First-principles data

ErGeS [P4/nmm, no. 129] was studied in DFT (r2SCAN), where its N(E) within ~0.2 eV of EF equals 0.441 states/eV per atom, its spin polarisation in the vicinity of the Fermi level equals -46.22 % and its highest spin moment of any atom equals 2.875 Bohr magnetons.
ZrPt₂S₂Te₄ [P3m1, no. 156] was studied in vdW-DF3-opt1, where its N(E) within ~0.2 eV of EF equals 0.407 states/eV per atom.
Hf₂OS [P6₃/mmc, no. 194] was studied in revTPSS, where its N(E) within ~0.2 eV of EF equals 0.339 states/eV per atom.
Within TM, Mn₆N [P-31m, no. 162] ((0001) biaxial strain, ε = -1.6%) is found to have a N(E) within ~0.2 eV of EF of 1.067 states/eV per atom, a strain-induced change in total energy of 11.87 meV atom⁻¹ and an average in-plane stress (σxx + σyy)/2 (tensile > 0) of -11.21 GPa.
IrPt [Pmma] was studied in hybrid DFT (HSE06), where its N(E) within ~0.2 eV of EF equals 1.107 states/eV per atom.
LaAlGe [I41md] was studied in DFT (r2SCAN), where its N(E) within ~0.2 eV of EF equals 0.190 states/eV per atom.
Cd₅Se₃Te₂ [Immm, no. 71] was studied in SCAN+rVV10, where its N(E) within ~0.2 eV of EF equals 0.175 states/eV per atom.
Pt₅Al₃ [Cmmm, no. 65] was studied in MN12-SX, where its N(E) within ~0.2 eV of EF equals 0.233 states/eV per atom.
Within DFT (LDA), TaPd [P4/nmm, no. 129] ((001) biaxial strain, ε = -1.5%) is found to have a N(E) within ~0.2 eV of EF of 0.565 states/eV per atom.
Within hybrid DFT (HSE06), MgScPdNi [F-43m, no. 216] is found to have a N(E) within ~0.2 eV of EF of 0.492 states/eV per atom, an average vF of 6.968 10⁵ m/s, a polycrystalline shear modulus in the Voigt-Reuss-Hill approximation of 31.51 GPa, a Hill-averaged Young's modulus of 85.90 GPa, a C11 of 128.6 GPa and a C12 of 92.54 GPa.
IrAuIn2 [Fm-3m] was studied in TPSS, where its N(E) within ~0.2 eV of EF equals 0.426 states/eV per atom and its average vF equals 8.330 10⁵ m/s.
TiPd₅P [P4/mmm, no. 123] was studied in vdW-DF-C09, where its N(E) within ~0.2 eV of EF equals 0.565 states/eV per atom.